When the band of the rock of CH3 bonded to C (mixed with the twist of CH2 bonded to C and Zn; wag of CH2 bonded to C and Zn; the 4th highest in wavenumber of 4 such; 2 modes per cell) at the reacting site before the step ZnEt* → Zn* + Et* (earlier: ZnEt2 dissociates at its bond to Et) on bare Ru(0001) surface (1.0 nm² surface cell) is calculated with r2SCAN+rVV10, the contrib. of named motion to band is 51 %.